LuO6Sc3 [R3] by HLE16 (remark: doubtful) → direction-averaged hole mass m_h (harmonic mean) 2.823 m_0
CN3NbTi3 [P4/mmm], in the unit cell of Ti3HfCN3 by mBEEF → D(E) averaged from about 0.2 eV below to about 0.2 eV above E_F 0.400 states/eV per atom
BTe [R-3m] by r2SCAN+D3(BJ) → ρ 5.557 g/cm³, mean nearest-neighbor separation 1.987 Å, unit-cell parameter a 3.569 Å, c 22.50 Å, average distance from the B site to its 4 nearest neighbors 2.143 Å
γ-TeO2 [P212121] by AM05 → theoretical E_gap 3.1 eV [measured: TeO2 (P41212): optical gap = 3.5 eV]
Mg2SeTe [P3m1] by r2SCAN0 → theoretical E_g^dir 3.618 eV
BiHf2SbZn2 [Imma] by DFT-r2SCAN → average volume per atom 22 Å3/atom
AgTi3 [Pm-3n], under biaxial strain of -3% in the (001) plane, other dimensions fixed by OFR2 → D(E) averaged from about 0.2 eV below to about 0.2 eV above E_F 1.073 states/eV per atom, strain energy 33.07 meV/atom, average of the two in-plane principal stresses (tension taken as positive) -10.99 GPa
AuPd4 [Immm], under biaxial strain of +1% in the (010) plane by EAM (force field) → average volume per atom 15 Å3/atom
ordered NaTa0.5Nb2.5O8 [P1] by DFT-PBEsol (remark: doubtful: the cell isn't fully relaxed) → B_0 107 GPa
wurtzite magnesium selenide, under biaxial strain of -4.5% in the (10-10) plane by DFT-HSE06 → theoretical E_g^dir 3.565 eV, strain energy 23.00 meV/atom, average of the two in-plane principal stresses (tension taken as positive) -3.062 GPa [measured: unstrained MgSe (zincblende, F-43m): band gap = 4.0 eV]
C2MoV2 [R-3m] by OFR2 → formation energy per atom -0.4 eV atom⁻¹
Au3NbTe4 [P-43m] by PET-MAD-S 1.6 (machine-learned potential) → speed of sound (longitudinal, polycrystalline) 2.584 km s⁻¹, transverse sound velocity v_t of the polycrystalline aggregate 1.361 km s⁻¹, Debye temperature (elastic) 145.1 K
strontium telluride [P6_3/mmc], P = 4.5 GPa by DFT-HSE06 → unit-cell parameter a 4.476 Å, c 7.876 Å, ρ 5.231 g/cm³, mean nearest-neighbor separation 3.249 Å, shortest bond length from Te to its first coordination sphere 3.249 Å, distance from tellurium to the furthest atom in its first coordination sphere 3.249 Å [measured: SrTe (rock-salt, Fm-3m) at ambient pressure: density = 4.83 g/cm³]
Ca2Co3Pt [R-3m] by PBEsol+DMFT → max. long-lived d moment (PM state) 0.929 Bohr magnetons, largest instantaneous d-shell moment m_inst 1.601 Bohr magnetons, effective mass enhancement 2.880
BGaP2 [R3m], under biaxial strain of +3% in the (0001) plane by evGW@r2SCAN → theoretical E_gap 1.7 eV
ZrSn2 [I4/mcm], on the lattice of NbSn2 by DFT-r2SCAN → mean nearest-neighbor separation 2.905 Å, average distance from the Zr site to its 10 nearest neighbors 2.928 Å
Pd5SnY [P4/mmm] by DFT-r2SCAN → ρ_ab (phonon-limited, 300 K) 7.026 μΩ-cm, ρ_c (phonon-limited, 300 K) 8.050 μΩ-cm, EPC constant λ 0.099, electron MFP at room temperature 36.02 nm
GaRh2Ta [I4/mmm] by mBEEF → average volume per atom 14 Å3/atom
scandium dioxide [P-1], +1% [001] uniaxial strain by optB88-vdW → D(E) averaged from about 0.2 eV below to about 0.2 eV above E_F 0.326 states/eV per atom
As6In7P [R3m], +2% uniaxial deformation along [11-20], cell otherwise fixed by HISS → theoretical E_g^dir 0.755 eV, strain energy 4.021 meV/atom, tension-positive uniaxial stress 2.304 GPa
ordered Rb0.5K0.5F [Fm-3m] by SOGGA (remark: without LO-TO splitting) → highest Γ-point phonon frequency 193 cm⁻¹
AsB4Bi3 [I-42m] by PET-OMAD-S (machine-learned potential) → B_0 87 GPa
CdOSc3 [Pm-3m] by DFT-PBEsol (remark: without LO-TO splitting) → highest Γ-point phonon frequency 466 cm⁻¹
ordered Mg0.5Cd0.25Zn0.25Te [Pmm2], sheared by +2.25% between the [010] and [100] axes by DFT-r2SCAN → mean nearest-neighbor separation 2.732 Å, shortest bond length from Te to its first coordination sphere 2.662 Å, distance from tellurium to the furthest atom in its first coordination sphere 2.844 Å